Computed values

## low-density amorphous InGaZnO4 (5.53 g/cm³), O atom (bonded to 2 In, 1 Ga and 1 Zn; 3.07 Å from the defect) at an O vacancy (charge 0; the missing O was bonded to 2 In and 2 Zn; nearest metals In at 1.6 Å, In at 1.9 Å, Zn at 2.4 Å, Zn at 3.1 Å and Ga at 3.6 Å)
r²SCAN results
remark: such values missed their lab check; a learned potential made the glass
¹⁷O quadrupolar coupling constant C_Q: 4.02 MHz
electric-field-gradient (EFG) asymmetry η: 0.61

## amorphous In-Ga-Zn oxide (In:Ga:Zn = 2:2:1), O atom (bonded to 2 In and 1 Ga at 1.88 to 2.06 Å), defect-free, quenched sample 5
r²SCAN results
remark: such values missed their lab check; a learned potential made the glass
¹⁷O quadrupolar coupling constant C_Q: 5.65 MHz
electric-field-gradient (EFG) asymmetry η: 0.12

## amorphous In-Ga-Zn oxide (In:Ga:Zn = 2:1:1), O atom (bonded to 2 In, 1 Ga and 1 Zn; 2.95 Å from the defect) at interstitial H (charge -1; as H on metal; nearest metals Ga at 1.6 Å, Zn at 2.4 Å, In at 2.7 Å, In at 3.3 Å and In at 3.3 Å)
LAK on r²SCAN geometries results
remark: such values missed their lab check; a learned potential made the glass; usually not the lowest form at this charge; the sign means little, as η is near 1
¹⁷O quadrupolar coupling constant C_Q: -2.84 MHz

## amorphous mixed oxide of indium, gallium and zinc in the atomic proportions 1:1:4, O atom (bonded to 1 Ga and 3 Zn; 3.81 Å from the defect) at an O vacancy holding one H (charge -1; as H on metal; the missing O was bonded to 4 Zn; nearest metals Zn at 1.9 Å, Zn at 2.1 Å, Zn at 2.1 Å, Zn at 2.8 Å and Zn at 3.0 Å)
HSE06 on r²SCAN geometries results
remark: such values missed their lab check; a learned potential made the glass; it may ionize in a larger cell; metals trap two of the electrons, and in HSE06 such forms are almost never as stable as charge +1
¹⁷O quadrupolar coupling constant C_Q: -1.54 MHz